At the r2SCAN meta-GGA level, CrSc3C4 (Immm) shows a volume of 11.5 Å³/atom.
At the DFT (PBEsol) level, Pt4RuCr (Pmmm) shows a shear modulus of 138 GPa and a Young's modulus of 355 GPa.